We ran harmonic transition-state theory on optB88-vdW//rev-vdW-DF2 on the dissociation step cyclo[CH(O)CHCHCHCHCH]_ads → C6H6_ads + O_ads on the Ir(100) slab (remark: the same calculation in rev-vdW-DF2 missed its lab check on barriers) and found that its log10(k1/s⁻¹), forward step, T = 200 °C is 10.7, its log10(k1/s⁻¹), forward step, T = 300 °C is 11.2, its log10(k1/s⁻¹), forward step, T = 400 °C is 11.5 and its log10 of the reverse reaction rate per site in s⁻¹ at unit coverages and 300 °C is 0.3.